First-principles data

Zn$_2$Sb$_2$O$_7$ [C2/m, #12] | r²SCAN | ⟨d$_{NN}$⟩ (Sb site, 4-fold coordination) 1.910 Å
IrSbTe [P2$_1$/c, #14] | r²SCAN | ⟨d$_{NN}$⟩ (Sb site, 4-fold coordination) 2.695 Å
In3AlSb4 [Cm] | r²SCAN | ⟨d$_{NN}$⟩ (Sb site, 4-fold coordination) 2.799 Å
Ga2AlSbSe3 [Cm] | HSE06 | ⟨d$_{NN}$⟩ (Sb site, 4-fold coordination) 2.627 Å
B2SbAs [Cm] | r²SCAN | ⟨d$_{NN}$⟩ (Sb site, 4-fold coordination) 2.233 Å
BaHfSb2O8 [C2/m] | HSE06 | ⟨d$_{NN}$⟩ (Sb site, 4-fold coordination) 1.873 Å
Li$_5$SbO$_4$ [C2/m, #12] | r²SCAN | ⟨d$_{NN}$⟩ (Sb site, 4-fold coordination) 2.125 Å
FeSbO$_4$ [C2, #5] | PBEsol | ⟨d$_{NN}$⟩ (Sb site, 4-fold coordination) 1.897 Å
SbB$_3$N$_4$ [Cm, #8] | r²SCAN | ⟨d$_{NN}$⟩ (Sb site, 4-fold coordination) 2.241 Å
LuSbO4 [I41/amd], on the lattice of LuVO4 | HSE06 (remark: doubtful: two programs disagree under PBEsol) | ⟨d$_{NN}$⟩ (Sb site, 4-fold coordination) 1.831 Å
Pb$_3$Sb$_2$O$_8$ [C2/m, #12] | r2SCAN+rVV10 | ⟨d$_{NN}$⟩ (Sb site, 4-fold coordination) 1.919 Å
Sc$_2$In$_2$Sb$_3$F$_3$ [C2, #5] | r²SCAN | ⟨d$_{NN}$⟩ (Sb site, 4-fold coordination) 2.888 Å